Relaxed structures from a DFT study of one H2 molecule in amorphous Y2O3

They can include metastable forms, forms that only their symmetry keeps from distorting, and reference structures, such as a clean host or a free molecule. Many lattices were held, and may come from another functional. Learned potentials proposed many of the starting structures, and made any amorphous part.

A cell of the film with one added H2 (2 H, 63 O and 42 Y atoms), relaxed in r2SCAN+rVV10:
107
Lattice="11.4549 0.092 0.0889 0.0923 11.5717 -0.1249 0.0897 -0.1228 11.455" pbc="T T T"
O 1.092 9.728 0.04
Y 5.233 8.987 0.144
O 0.594 0.765 0.163
O 4.019 1.556 0.265
Y 2.973 5.93 0.408
O 6.559 10.876 0.43
O 7.129 5.187 0.484
Y 11.11 8.055 0.491
O 9.565 6.486 0.58
O 9.218 0.449 0.771
O 10.215 3.525 0.928
O 6.91 2.149 1.048
O 7.237 8.253 1.057
O 3.802 10.395 1.218
O 1.19 6.844 1.517
O 4.157 7.601 1.475
Y 8.362 10.08 1.518
Y 5.526 3.822 1.55
Y 5.132 0.56 1.904
Y 11.532 11.371 2.066
H 2.221 1.288 2.152
Y 8.853 2.213 2.167
O 3.742 4.978 2.239
Y 2.518 8.874 2.23
Y 7.845 6.525 2.293
O 10.464 9.454 2.271
Y 11.256 5.135 2.423
H 2.353 0.61 2.463
O 0.856 3.027 2.914
O 4.472 2.37 3.112
O 6.527 4.947 3.219
O 1.535 10.502 3.299
O 9.799 6.625 3.431
O 10.018 0.81 3.533
Y 4.696 6.563 3.477
O 5.114 11.084 3.694
O 7.343 1.836 3.788
Y 2.741 3.798 3.753
O 8.025 9.98 3.758
O 9.618 3.788 3.851
O 6.544 7.58 3.965
O 0.909 5.436 4.233
O 3.292 8.309 4.275
Y 9.913 8.742 4.404
Y 11.213 2.331 4.669
Y 7.463 3.772 4.797
Y 5.988 9.483 4.792
Y 8.268 0.295 4.968
O 3.703 5.428 4.998
Y 4.746 1.323 5.057
Y 1.984 10.204 5.424
Y 10.413 5.518 5.467
O 0.382 8.641 5.52
Y 1.988 6.838 5.623
O 3.003 2.72 5.658
O 0.534 0.491 5.928
O 9.314 7.384 6.027
O 5.877 2.976 6.063
O 6.456 0.005 6.273
O 9.298 10.258 6.286
O 3.339 0.14 6.385
O 11.328 3.506 6.453
O 8.532 4.731 6.515
O 8.887 1.711 6.664
Y 4.125 4.326 6.918
O 0.222 6.256 7.029
O 5.919 8.905 7.073
Y 1.822 1.783 7.306
Y 7.659 6.694 7.274
O 2.94 6.165 7.45
O 2.886 9.088 7.388
Y 10.437 0.176 7.496
Y 10.66 8.252 7.63
O 5.695 5.803 7.696
Y 6.798 1.942 7.768
Y 7.614 10.215 7.802
Y 9.788 3.433 7.962
Y 4.319 10.858 8.023
O 2.45 3.593 8.335
Y 4.455 7.54 8.31
O 8.562 8.378 8.475
O 11.595 10.15 8.547
O 5.255 3.205 8.694
O 11.253 1.678 8.893
Y 1.286 5.491 8.869
O 6.146 0.173 9.004
O 8.985 11.47 9.097
O 2.851 0.788 9.159
O 8.287 5.741 9.224
Y 1.833 8.823 9.409
O 7.992 2.876 9.522
O 10.873 4.351 9.617
Y 6.243 4.933 9.734
O 11.587 7.519 9.687
O 3.919 9.693 9.897
O 2.882 6.951 9.964
O 6.026 7.428 9.986
Y 3.633 2.82 10.074
Y 10.691 11.007 10.419
Y 8.231 7.58 10.502
Y 7.463 0.809 10.745
Y 0.338 2.651 10.764
O 1.883 4.107 10.995
Y 9.098 4.525 10.952
O 4.671 4.444 11.117
O 9.565 9.259 11.133
Y 2.846 11.38 11.099

A cell of the film with one added H2 (2 H, 63 O and 42 Y atoms), relaxed in r2SCAN+rVV10:
107
Lattice="11.4549 0.092 0.0889 0.0923 11.5717 -0.1249 0.0897 -0.1228 11.455" pbc="T T T"
Y 5.296 8.99 0.127
O 0.755 0.868 0.314
O 4.202 1.62 0.343
O 7.177 5.631 0.283
Y 3.006 5.951 0.369
Y 11.165 8.196 0.434
O 9.721 6.457 0.629
O 6.62 11.029 0.572
O 9.278 0.549 0.724
O 7.374 2.755 0.725
O 10.315 3.615 1.024
O 7.301 8.371 1.034
O 3.815 10.373 1.225
O 4.203 7.579 1.449
Y 5.409 3.627 1.546
H 1.503 3.726 1.46
O 1.222 6.941 1.505
Y 8.511 10.173 1.515
H 1.158 3.182 1.905
Y 5.061 0.388 2.062
Y 8.935 2.244 2.188
O 3.637 4.838 2.201
Y 11.114 5.431 2.24
Y 7.761 6.607 2.263
Y 2.541 8.848 2.29
O 10.598 9.557 2.284
Y 0.223 0.045 2.37
O 4.379 2.255 3.136
O 6.476 4.882 3.079
O 0.941 2.003 3.259
Y 4.625 6.413 3.433
O 9.75 6.712 3.417
O 1.711 10.508 3.375
O 9.871 0.718 3.623
O 7.216 1.774 3.603
Y 2.586 3.592 3.734
O 7.984 9.925 3.757
O 5.012 10.966 3.84
O 9.533 3.761 3.868
O 6.462 7.464 3.934
O 0.789 5.179 4.086
O 3.256 8.121 4.252
Y 9.939 8.836 4.392
Y 7.376 3.736 4.714
Y 6.004 9.345 4.808
Y 10.96 2.25 4.903
O 3.586 5.282 4.928
Y 8.12 0.274 4.958
Y 4.644 1.272 5.133
Y 10.303 5.537 5.371
Y 1.909 6.702 5.519
O 0.4 8.58 5.502
Y 1.95 10.213 5.517
O 2.978 2.704 5.697
O 0.464 0.439 6.02
O 5.844 2.937 6.027
O 9.284 7.434 5.981
O 9.235 10.308 6.305
O 6.36 -0.002 6.365
O 8.445 4.784 6.388
O 3.25 0.189 6.48
O 8.871 1.776 6.553
O 11.332 3.444 6.633
Y 4.101 4.32 6.886
O 0.134 6.172 6.965
O 6.067 8.761 7.016
Y 7.623 6.753 7.238
Y 1.761 1.802 7.341
O 2.884 6.206 7.369
O 3.002 9.16 7.367
Y 10.351 0.225 7.58
O 5.655 5.824 7.642
Y 10.658 8.23 7.62
Y 6.792 1.944 7.761
Y 7.625 10.179 7.877
Y 9.648 3.665 7.989
Y 4.353 10.939 8.054
Y 4.452 7.567 8.236
O 2.488 3.603 8.318
O 8.602 8.332 8.506
O 11.599 10.136 8.497
O 5.287 3.254 8.686
Y 1.265 5.475 8.839
O 6.175 0.197 9.063
O 11.301 1.531 9.1
O 8.317 5.626 9.134
O 2.906 0.834 9.217
O 8.986 11.44 9.153
Y 1.866 8.841 9.33
O 8.067 2.811 9.412
O 0.184 7.417 9.543
O 10.806 4.34 9.686
Y 6.199 5.078 9.711
O 2.946 6.951 9.914
O 6.074 7.492 9.912
O 3.972 9.729 9.893
Y 3.685 2.841 10.056
Y 8.306 7.473 10.541
Y 10.829 11.104 10.464
Y 7.528 0.887 10.765
Y 0.362 2.706 10.79
O 1.924 4.187 10.859
Y 8.939 4.337 11.049
O 4.721 4.442 11.149
O 9.607 9.288 11.116
Y 2.914 11.409 11.103
O 1.231 9.686 11.288

A cell of the film with one added H2 (2 H, 63 O and 42 Y atoms), relaxed in r2SCAN+rVV10:
107
Lattice="11.4549 0.092 0.0889 0.0923 11.5717 -0.1249 0.0897 -0.1228 11.455" pbc="T T T"
Y 5.288 8.997 0.149
O 0.702 0.796 0.207
O 4.023 1.575 0.293
Y 2.942 5.942 0.379
O 7.135 5.224 0.482
Y 11.156 8.179 0.46
O 6.613 10.903 0.469
O 9.653 6.492 0.622
O 9.256 0.558 0.735
O 6.911 2.187 1.049
O 10.257 3.589 1.003
O 7.316 8.314 1.022
O 3.839 10.41 1.204
O 4.127 7.594 1.427
Y 5.465 3.79 1.547
O 1.161 6.899 1.522
Y 8.486 10.155 1.529
Y 5.145 0.54 1.922
Y 8.815 2.252 2.204
O 3.611 4.895 2.208
Y 2.498 8.923 2.202
Y 0.204 0.114 2.3
Y 11.106 5.371 2.317
Y 7.768 6.565 2.256
O 10.59 9.57 2.282
O 0.942 2.185 3.075
O 4.433 2.329 3.113
O 6.468 4.941 3.177
O 1.698 10.593 3.31
Y 4.571 6.5 3.411
O 9.748 6.693 3.426
O 9.89 0.809 3.584
Y 2.629 3.606 3.7
O 6.41 7.622 3.726
O 5.155 11.067 3.721
O 7.273 1.852 3.809
O 8.039 9.96 3.764
O 9.55 3.812 3.862
O 0.802 5.193 4.109
O 3.198 8.212 4.224
Y 9.946 8.807 4.379
Y 11.049 2.309 4.807
Y 7.403 3.803 4.804
Y 6.026 9.436 4.753
O 3.603 5.328 4.938
Y 8.197 0.295 4.987
Y 4.736 1.311 5.069
H 6.509 6.295 5.148
Y 10.339 5.513 5.447
Y 1.998 10.201 5.431
Y 1.94 6.74 5.536
O 0.395 8.619 5.492
O 3.011 2.711 5.676
H 6.204 5.865 5.71
O 0.501 0.475 5.959
O 9.272 7.4 6
O 5.862 2.973 6.086
O 6.407 -0.006 6.338
O 9.285 10.27 6.294
O 3.317 0.159 6.386
O 8.533 4.723 6.54
O 8.909 1.728 6.641
O 11.357 3.507 6.552
Y 4.099 4.321 6.908
O 0.193 6.235 6.969
O 6.061 8.747 6.997
Y 1.812 1.79 7.297
Y 7.656 6.719 7.331
O 2.922 6.202 7.379
O 2.979 9.132 7.354
Y 10.417 0.169 7.535
Y 10.667 8.257 7.599
Y 6.794 1.943 7.791
O 5.674 5.771 7.77
Y 7.62 10.194 7.824
Y 9.771 3.453 8.001
Y 4.339 10.904 8.009
O 2.456 3.606 8.335
Y 4.476 7.546 8.297
O 0.162 10.056 8.439
O 8.615 8.383 8.492
O 5.258 3.184 8.718
Y 1.27 5.493 8.825
O 6.168 0.166 9.033
O 11.237 1.639 8.984
O 2.882 0.797 9.145
O 9 11.448 9.115
O 8.318 5.736 9.258
Y 1.861 8.818 9.337
O 8.001 2.886 9.54
O 10.876 4.355 9.645
O 0.142 7.428 9.551
Y 6.256 4.923 9.754
O 2.884 6.921 9.911
O 3.979 9.676 9.861
O 6.091 7.477 9.965
Y 3.628 2.825 10.084
Y 8.293 7.602 10.508
Y 10.778 11.072 10.453
Y 7.498 0.816 10.76
Y 0.337 2.664 10.805
O 1.877 4.106 11.001
Y 9.104 4.531 10.981
O 4.663 4.467 11.118
O 9.611 9.316 11.128
Y 2.901 11.36 11.062
O 1.275 9.606 11.356

A cell of the film with one added H2 (2 H, 63 O and 42 Y atoms), relaxed in r2SCAN+rVV10:
107
Lattice="11.4549 0.092 0.0889 0.0923 11.5717 -0.1249 0.0897 -0.1228 11.455" pbc="T T T"
Y 5.344 8.967 0.108
O 0.793 0.813 0.247
O 4.238 1.578 0.314
O 7.213 5.607 0.267
Y 3.026 5.922 0.342
Y 11.206 8.18 0.403
O 9.76 6.446 0.607
O 6.67 11.034 0.555
O 9.329 0.558 0.698
O 7.413 2.745 0.71
O 10.374 3.615 1.018
O 7.359 8.378 0.979
O 3.864 10.354 1.193
O 4.203 7.569 1.398
Y 5.467 3.634 1.534
O 1.249 6.923 1.483
Y 8.563 10.175 1.481
Y 5.092 0.377 2.032
Y 8.976 2.256 2.176
O 3.665 4.83 2.175
Y 11.164 5.415 2.234
Y 7.806 6.605 2.203
Y 2.544 8.85 2.231
Y 0.278 0.089 2.326
O 10.657 9.563 2.255
O 6.528 4.897 3.048
O 0.978 2.132 3.111
O 4.438 2.254 3.112
O 1.771 10.552 3.322
Y 4.629 6.433 3.375
O 9.791 6.706 3.393
O 9.948 0.756 3.607
O 7.277 1.795 3.606
Y 2.633 3.583 3.688
O 6.452 7.58 3.709
O 8.054 9.959 3.726
O 5.038 10.968 3.823
O 9.576 3.775 3.856
O 0.832 5.17 4.072
O 3.24 8.114 4.195
Y 9.983 8.828 4.354
Y 7.418 3.758 4.712
Y 11.068 2.294 4.839
Y 6.085 9.381 4.764
Y 8.199 0.298 4.941
O 3.635 5.285 4.906
Y 4.688 1.275 5.11
H 6.523 6.207 5.089
Y 10.341 5.533 5.365
Y 1.956 6.697 5.494
O 0.434 8.59 5.465
Y 2.008 10.204 5.461
H 6.211 5.779 5.648
O 2.998 2.699 5.673
O 0.516 0.454 5.966
O 5.882 2.939 6.014
O 9.292 7.425 5.955
O 6.506 11.553 6.201
O 9.287 10.293 6.278
O 8.523 4.752 6.413
O 3.293 0.181 6.452
O 8.909 1.764 6.564
O 11.381 3.459 6.602
Y 4.112 4.301 6.886
O 0.177 6.191 6.941
O 6.129 8.706 6.965
Y 1.797 1.788 7.332
O 2.922 6.185 7.348
Y 7.678 6.722 7.278
O 3.049 9.136 7.326
Y 10.403 0.215 7.533
Y 10.692 8.243 7.578
Y 6.821 1.923 7.741
O 5.684 5.772 7.705
Y 7.665 10.166 7.842
Y 9.71 3.606 7.978
Y 4.386 10.916 8.022
Y 4.5 7.539 8.244
O 2.492 3.594 8.345
O 0.193 10.044 8.375
O 8.654 8.337 8.488
O 5.287 3.19 8.668
Y 1.274 5.471 8.803
O 6.214 0.163 9.034
O 11.321 1.546 9.043
O 8.382 5.626 9.141
O 9.025 11.448 9.116
O 2.939 0.802 9.188
Y 1.902 8.814 9.289
O 8.048 2.845 9.402
O 0.201 7.415 9.508
O 10.861 4.324 9.673
Y 6.273 4.973 9.695
O 2.945 6.91 9.883
O 6.129 7.487 9.89
O 4.016 9.684 9.855
Y 3.7 2.809 10.07
Y 10.863 11.083 10.424
Y 8.348 7.472 10.51
Y 7.565 0.882 10.744
Y 0.391 2.67 10.794
O 1.95 4.096 10.988
Y 9.007 4.351 11.037
O 4.759 4.419 11.126
O 9.659 9.29 11.086
Y 2.958 11.364 11.065
O 1.297 9.639 11.26

A cell of the film with one added H2 (2 H, 63 O and 42 Y atoms), relaxed in r2SCAN+rVV10:
107
Lattice="11.4549 0.092 0.0889 0.0923 11.5717 -0.1249 0.0897 -0.1228 11.455" pbc="T T T"
Y 5.311 9.004 0.155
O 0.785 0.861 0.331
O 7.205 5.701 0.289
O 4.241 1.639 0.395
Y 3.025 5.975 0.402
Y 11.182 8.247 0.45
O 9.778 6.495 0.618
O 6.643 11.068 0.607
O 9.305 0.593 0.749
O 7.378 2.787 0.78
O 10.415 3.626 1.068
O 7.319 8.423 1.054
O 3.844 10.387 1.258
O 1.246 6.998 1.537
O 4.224 7.597 1.494
Y 8.538 10.218 1.536
Y 5.362 3.616 1.599
H 8.102 4.506 1.921
Y 5.086 0.395 2.115
Y 8.974 2.261 2.228
O 3.587 4.841 2.238
Y 11.182 5.493 2.237
H 8.748 4.603 2.314
Y 7.718 6.689 2.309
Y 2.556 8.878 2.328
O 10.615 9.587 2.311
Y 0.256 0.106 2.394
O 6.381 4.916 3.144
O 0.93 2.124 3.201
O 4.366 2.256 3.186
O 9.744 6.718 3.42
O 1.732 10.56 3.402
Y 4.595 6.421 3.482
O 7.223 1.789 3.618
O 9.898 0.742 3.664
Y 2.564 3.59 3.758
O 7.989 9.958 3.78
O 4.982 10.971 3.891
O 9.529 3.727 3.998
O 6.433 7.501 3.971
O 0.776 5.202 4.108
O 3.214 8.135 4.293
Y 9.944 8.864 4.414
Y 7.339 3.749 4.755
Y 11.012 2.281 4.928
Y 6.02 9.384 4.858
Y 8.134 0.309 4.992
O 3.563 5.289 4.976
Y 4.613 1.278 5.182
Y 10.276 5.546 5.383
O 0.393 8.597 5.529
Y 1.956 10.218 5.547
Y 1.893 6.709 5.559
O 2.939 2.714 5.745
O 0.474 0.456 6.045
O 9.264 7.456 5.991
O 5.82 2.939 6.065
O 9.237 10.329 6.33
O 6.357 0.003 6.391
O 8.41 4.813 6.417
O 3.238 0.198 6.535
O 8.839 1.794 6.618
O 11.314 3.447 6.69
Y 4.072 4.327 6.939
O 0.109 6.179 6.994
O 6.067 8.779 7.063
Y 7.613 6.783 7.273
Y 1.751 1.804 7.413
O 2.866 6.208 7.413
O 3.013 9.162 7.392
Y 10.349 0.256 7.599
Y 10.649 8.252 7.637
O 5.654 5.819 7.688
Y 6.778 1.955 7.8
Y 7.632 10.208 7.915
Y 9.618 3.71 8.023
Y 4.365 10.938 8.087
Y 4.455 7.562 8.289
O 2.452 3.616 8.413
O 8.604 8.363 8.531
O 11.599 10.153 8.505
O 5.258 3.252 8.72
Y 1.235 5.498 8.872
O 6.177 0.211 9.102
O 11.326 1.509 9.14
O 8.359 5.658 9.156
O 8.985 11.489 9.181
O 2.93 0.845 9.266
Y 1.866 8.858 9.339
O 8.014 2.89 9.457
O 0.177 7.445 9.553
O 10.821 4.335 9.721
Y 6.252 5.038 9.739
O 2.923 6.96 9.946
O 6.085 7.508 9.939
O 3.983 9.728 9.923
Y 3.684 2.857 10.124
Y 10.85 11.139 10.473
Y 8.319 7.501 10.565
Y 7.531 0.93 10.806
Y 0.394 2.701 10.838
O 1.925 4.171 11.037
Y 9.005 4.4 11.111
O 9.621 9.329 11.136
Y 2.941 11.411 11.136
O 4.746 4.463 11.188
O 1.255 9.707 11.292

A cell of the film (63 O and 42 Y atoms), relaxed in r2SCAN+rVV10:
105
Lattice="11.4549 0.092 0.0889 0.0923 11.5717 -0.1249 0.0897 -0.1228 11.455" pbc="T T T"
Y 5.303 8.977 0.143
O 0.762 0.84 0.307
O 7.196 5.643 0.284
O 4.236 1.607 0.36
Y 3.002 5.944 0.393
Y 11.17 8.208 0.447
O 9.738 6.459 0.635
O 6.629 11.032 0.583
O 9.286 0.566 0.728
O 7.384 2.771 0.736
O 10.337 3.627 1.047
O 7.311 8.373 1.046
O 3.827 10.365 1.24
O 1.228 6.959 1.527
O 4.203 7.575 1.469
Y 8.519 10.183 1.517
Y 5.401 3.611 1.563
Y 5.071 0.377 2.088
Y 8.941 2.26 2.202
O 3.622 4.826 2.218
Y 11.137 5.435 2.247
Y 7.764 6.605 2.271
Y 2.543 8.856 2.312
O 10.608 9.58 2.29
Y 0.237 0.092 2.375
O 6.468 4.881 3.085
O 0.916 2.134 3.165
O 4.372 2.243 3.155
Y 4.623 6.408 3.448
O 9.763 6.721 3.414
O 1.723 10.548 3.382
O 9.889 0.748 3.644
O 7.212 1.774 3.602
Y 2.575 3.583 3.728
O 7.984 9.942 3.76
O 9.516 3.774 3.885
O 6.463 7.465 3.942
O 4.991 10.958 3.868
O 0.786 5.186 4.098
O 3.251 8.123 4.265
Y 9.94 8.847 4.39
Y 7.361 3.737 4.728
Y 6.012 9.348 4.82
Y 10.994 2.295 4.888
O 3.586 5.283 4.946
Y 8.126 0.29 4.967
Y 4.622 1.27 5.154
Y 10.29 5.55 5.375
Y 1.91 6.705 5.53
O 0.398 8.589 5.498
Y 1.944 10.222 5.528
O 2.943 2.707 5.716
O 0.463 0.469 6.013
O 5.824 2.935 6.039
O 9.27 7.449 5.981
O 9.235 10.318 6.31
O 6.357 -0.004 6.372
O 8.425 4.803 6.389
O 3.235 0.195 6.51
O 8.844 1.793 6.575
O 11.302 3.47 6.642
Y 4.077 4.316 6.912
O 0.124 6.188 6.976
O 6.066 8.754 7.03
Y 7.61 6.767 7.247
Y 1.749 1.8 7.383
O 2.872 6.198 7.386
O 3.003 9.152 7.371
Y 10.344 0.249 7.575
Y 10.646 8.247 7.619
O 5.649 5.809 7.665
Y 6.772 1.939 7.772
Y 7.624 10.188 7.885
Y 9.618 3.691 7.997
Y 4.35 10.928 8.068
Y 4.448 7.553 8.265
O 2.451 3.608 8.386
O 8.596 8.343 8.513
O 11.599 10.145 8.483
O 5.255 3.236 8.699
Y 1.231 5.484 8.846
O 6.171 0.189 9.076
O 11.313 1.517 9.106
O 8.336 5.633 9.133
O 2.914 0.828 9.242
O 8.982 11.462 9.156
Y 1.857 8.833 9.327
O 8.023 2.848 9.422
O 0.162 7.426 9.546
O 10.815 4.327 9.696
Y 6.223 5.035 9.714
O 2.914 6.93 9.927
O 6.075 7.484 9.926
O 3.972 9.707 9.903
Y 3.672 2.835 10.104
Y 8.309 7.474 10.546
Y 10.833 11.105 10.458
Y 7.522 0.897 10.78
Y 0.358 2.685 10.825
O 1.912 4.125 11.031
Y 8.961 4.352 11.067
O 9.609 9.295 11.12
Y 2.925 11.389 11.116
O 4.731 4.444 11.163
O 1.239 9.678 11.277

A cell of the film with one added H2 (2 H, 63 O and 42 Y atoms), relaxed in r2SCAN+rVV10:
107
Lattice="11.4605 0.2655 0.0945 0.2655 11.884 0.126 0.0944 0.126 11.3829" pbc="T T T"
O 10.144 7.955 0.386
O 10.344 11.261 0.389
O 1.418 7.469 0.621
O 7.203 8.76 0.55
O 9.971 2.404 0.67
O 10.618 5.048 0.69
Y 3.501 6.994 0.655
O 7.296 3.079 0.835
O 1.401 1.995 0.857
O 7.738 5.732 1.053
Y 2.845 0.387 1.174
Y 6.123 1.303 1.307
O 4.704 5.189 1.329
Y 0.243 9.417 1.254
Y 3.051 3.674 1.419
O 7.148 11.1 1.801
Y 11.038 1.028 1.982
Y 9.081 3.978 1.993
Y 0.3 6.105 1.972
Y 8.534 7.673 1.985
O 1.484 10.982 1.98
Y 5.472 9.409 2.063
O 4.138 1.922 2.201
O 3.84 7.941 2.648
O 1.558 4.521 2.838
Y 6.149 5.461 2.922
O 4.216 11.135 2.889
O 0.223 8.182 3.037
O 9.83 6.112 3.133
O 6.546 7.554 3.246
O 6.698 1.328 3.435
O 10.232 11.424 3.474
O 8.666 9.075 3.636
O 1.027 0.919 3.724
O 10.167 2.675 3.686
Y 8.015 11.255 3.839
O 7.799 4.392 3.879
Y 2.316 10.74 4.1
Y 4.548 1.221 4.287
H 1.294 6.966 4.297
Y 0.928 3.082 4.374
O 4.691 5.279 4.425
H 1.552 6.258 4.426
Y 3.75 7.233 4.68
Y 10.555 9.31 4.714
Y 7.656 2.53 5.048
Y 10.612 0.786 5.117
Y 9.428 5.369 5.143
O 6.35 10.374 5.06
O 2.883 2.603 5.216
Y 7.239 8.309 5.241
O 0.487 10.547 5.503
O 2.919 9.115 5.63
O 8.488 0.593 5.691
O 5.681 2.511 5.728
O 3.585 11.789 5.678
O 11.389 4.828 5.964
Y 4.237 4.054 6.159
O 5.293 7.923 6.162
O 8.805 9.643 6.31
O 0.311 1.777 6.38
O 11.281 8.041 6.412
O 2.921 5.935 6.501
O 8.336 6.709 6.5
O 8.794 3.745 6.601
Y 4.819 10.213 6.603
Y 2.323 1.223 7.007
Y 1.305 9.395 7.141
Y 0.88 6.022 7.246
Y 8.011 11.32 7.629
Y 10.773 3.454 7.8
O 5.23 5.088 7.858
Y 4.205 7.089 7.935
Y 9.459 8.307 7.883
O 5.89 11.792 7.914
Y 7.439 4.874 7.978
O 3.617 2.586 8.118
O 2.146 11.188 8.26
O 2.057 7.658 8.485
O 1.105 4.23 8.637
O 4.759 9.13 8.623
O 11.045 9.713 8.73
O 10.713 6.837 8.998
O 7.927 9.515 9.159
O 9.273 12.142 9.208
Y 5.28 1.556 9.311
O 6.876 3.217 9.313
Y 3.299 4.377 9.416
O 11.185 2.017 9.462
O 9.434 4.231 9.494
O 7.426 6.388 9.603
Y 11.433 11.701 9.72
Y 3.452 10.308 9.946
O 4.596 6.434 10.116
Y 0.555 7.938 10.055
Y 6.307 8.279 10.103
Y 8.677 2.219 10.301
Y 9.388 6.141 10.626
O 3.98 0.225 10.691
O 6.946 0.767 10.709
O 1.408 9.979 10.682
O 4.507 3.227 10.838
Y 0.334 3.373 10.818
Y 6.215 4.726 11.018
O 2.132 4.866 11.216
Y 8.353 10.786 11.153
O 4.577 9.05 11.477

A cell of the film with one added H2 (2 H, 63 O and 42 Y atoms), relaxed in r2SCAN+rVV10:
107
Lattice="11.4605 0.2655 0.0945 0.2655 11.884 0.126 0.0944 0.126 11.3829" pbc="T T T"
O 10.151 7.99 0.408
O 10.339 11.258 0.377
O 7.19 8.747 0.519
Y 3.492 6.966 0.618
O 1.417 7.477 0.61
O 9.976 2.421 0.7
O 10.63 5.07 0.714
O 7.306 3.069 0.837
O 1.395 2.05 0.959
O 7.748 5.728 1.06
Y 2.854 0.413 1.182
Y 6.136 1.288 1.306
O 4.722 5.185 1.317
Y 0.263 9.427 1.262
Y 3.055 3.698 1.476
O 7.155 11.075 1.8
Y 11.041 1.045 2.013
Y 9.077 3.994 2.001
Y 0.318 6.146 2.015
Y 8.523 7.686 1.974
Y 5.459 9.394 2.028
O 1.484 11.019 1.967
O 4.156 1.93 2.211
O 3.864 7.895 2.612
O 1.609 4.628 2.927
Y 6.14 5.499 2.925
O 4.21 11.125 2.874
O 0.391 8.199 3.081
O 9.841 6.165 3.159
O 6.57 7.589 3.217
O 6.726 1.313 3.427
O 10.254 11.42 3.483
O 8.707 9.065 3.634
O 10.167 2.699 3.715
O 1.012 0.921 3.762
Y 8.043 11.24 3.837
O 7.797 4.419 3.879
Y 2.296 10.741 4.094
Y 4.575 1.208 4.282
Y 0.929 3.105 4.396
O 4.676 5.301 4.407
Y 3.634 7.209 4.64
Y 10.595 9.261 4.71
Y 7.678 2.534 5.03
Y 10.624 0.775 5.149
O 6.387 10.391 5.106
O 2.89 2.595 5.2
Y 9.428 5.379 5.151
Y 7.227 8.307 5.229
O 0.477 10.529 5.516
O 2.9 9.113 5.613
O 8.493 0.595 5.693
O 5.696 2.523 5.695
O 3.592 11.781 5.652
O 11.377 4.815 5.987
Y 4.244 4.057 6.134
O 5.245 7.908 6.09
O 8.826 9.629 6.296
O 0.328 1.767 6.424
O 2.871 5.934 6.446
O 11.287 8.001 6.417
O 8.318 6.709 6.504
O 8.79 3.746 6.606
Y 4.799 10.193 6.584
Y 2.366 1.222 6.99
Y 1.309 9.379 7.143
Y 0.865 6 7.273
Y 7.989 11.295 7.596
Y 10.751 3.448 7.818
O 5.232 5.106 7.813
Y 4.188 7.077 7.889
Y 9.454 8.297 7.874
O 5.866 11.774 7.92
Y 7.432 4.874 7.977
O 3.683 2.607 8.072
O 2.177 11.166 8.229
O 2.05 7.634 8.488
O 4.748 9.105 8.594
O 1.099 4.193 8.672
O 11.043 9.704 8.725
O 10.707 6.836 9.014
O 7.913 9.487 9.131
O 9.244 12.092 9.199
Y 5.31 1.551 9.303
O 6.877 3.212 9.31
Y 3.313 4.359 9.433
O 11.032 2.022 9.507
O 9.415 4.253 9.508
H 1.606 1.577 9.622
O 7.416 6.371 9.618
Y 11.4 11.685 9.714
H 2.322 1.488 9.858
Y 3.459 10.305 9.934
O 4.578 6.399 10.082
Y 0.548 7.943 10.059
Y 6.293 8.258 10.075
Y 8.698 2.21 10.307
Y 9.382 6.145 10.637
O 3.999 0.215 10.704
O 6.958 0.764 10.712
O 1.407 9.992 10.675
O 4.506 3.202 10.845
Y 0.33 3.393 10.861
Y 6.229 4.705 11.028
Y 8.35 10.77 11.133
O 2.151 4.867 11.249
O 4.566 9.025 11.444

A cell of the film with one added H2 (2 H, 63 O and 42 Y atoms), relaxed in r2SCAN+rVV10:
107
Lattice="11.4605 0.2655 0.0945 0.2655 11.884 0.126 0.0944 0.126 11.3829" pbc="T T T"
O 10.146 7.977 0.401
O 10.329 11.256 0.38
O 7.189 8.748 0.527
Y 3.484 6.965 0.631
O 1.41 7.473 0.607
O 9.975 2.416 0.678
O 10.632 5.064 0.706
O 1.401 2.041 0.909
O 7.308 3.094 0.852
O 7.749 5.737 1.057
Y 2.844 0.415 1.183
Y 6.14 1.322 1.327
O 4.721 5.188 1.327
Y 0.25 9.419 1.261
Y 3.059 3.696 1.461
O 7.138 11.089 1.793
Y 11.04 1.037 1.987
Y 9.088 3.994 1.999
Y 0.316 6.136 2.006
Y 8.525 7.682 1.97
Y 5.451 9.384 2.048
O 1.482 11.006 1.962
O 4.149 1.932 2.22
O 3.854 7.895 2.627
O 1.615 4.619 2.916
Y 6.148 5.488 2.928
O 4.21 11.122 2.885
O 0.371 8.184 3.073
O 9.838 6.151 3.153
O 6.566 7.582 3.223
O 6.714 1.316 3.446
O 10.25 11.419 3.465
O 8.701 9.069 3.625
O 1.028 0.923 3.733
O 10.179 2.695 3.693
Y 8.038 11.241 3.829
O 7.801 4.405 3.881
Y 2.304 10.737 4.091
Y 4.559 1.209 4.296
Y 0.932 3.102 4.386
O 4.695 5.294 4.425
Y 3.652 7.207 4.652
Y 10.594 9.267 4.702
Y 7.663 2.534 5.047
Y 10.626 0.779 5.117
Y 9.429 5.372 5.148
O 6.389 10.39 5.104
O 2.883 2.593 5.216
Y 7.233 8.307 5.228
O 0.482 10.535 5.504
O 2.911 9.114 5.616
O 8.501 0.597 5.681
O 5.684 2.513 5.726
O 3.586 11.782 5.679
O 11.379 4.814 5.981
Y 4.23 4.056 6.14
O 5.257 7.907 6.104
O 8.838 9.629 6.28
O 0.315 1.774 6.389
O 2.875 5.938 6.442
O 11.297 8.008 6.405
O 8.318 6.705 6.495
O 8.789 3.745 6.611
Y 4.81 10.194 6.591
Y 2.328 1.218 7.012
Y 1.306 9.383 7.138
Y 0.866 6.005 7.262
Y 8.028 11.297 7.585
Y 10.767 3.444 7.812
O 5.213 5.093 7.831
Y 4.184 7.081 7.897
Y 9.463 8.29 7.863
O 5.907 11.762 7.946
Y 7.423 4.879 7.972
O 3.628 2.588 8.118
O 2.138 11.178 8.253
O 2.047 7.636 8.484
O 4.721 9.106 8.589
O 1.11 4.215 8.659
O 11.045 9.707 8.714
O 10.706 6.831 9.004
O 7.956 9.467 9.106
O 9.25 12.126 9.203
Y 5.283 1.578 9.318
O 6.873 3.232 9.315
Y 3.311 4.374 9.436
O 11.168 2.011 9.482
O 9.442 4.234 9.508
O 7.418 6.372 9.613
Y 11.417 11.692 9.714
H 6.111 10.683 9.796
Y 3.429 10.304 9.945
O 4.588 6.417 10.093
Y 0.542 7.94 10.054
Y 6.292 8.272 10.083
Y 8.688 2.224 10.308
H 5.918 10.642 10.53
Y 9.387 6.141 10.632
O 3.896 0.266 10.667
O 6.961 0.816 10.736
O 1.39 9.979 10.679
Y 0.339 3.386 10.833
O 4.516 3.224 10.852
Y 6.229 4.728 11.029
Y 8.34 10.789 11.134
O 2.152 4.876 11.244
O 4.537 9.021 11.472
